Crystal & Case & Functional & Remark & Ga 2p3/2 binding energy (referenced to the vacuum level of the adsorbate-free surface, calibrated to one measured line) [eV] \\
\hline
GaAs(110) (clean surface) & surface Ga atom (bonded to 3 As, and to C of the adsorbate; 0.1 Å below the adsorbate-free surface's top heavy atom) beside reacted GaEt3 (split into C4H10Ga (on As) and C2H5 (on Ga)), θ = 0.74 nm⁻² & r²SCAN ΔSCF on r²SCAN+rVV10 geometries & its lab check passed, but had no case like this; its calibration, in a metal, may not carry over; other products may be lower & 1121.41 \\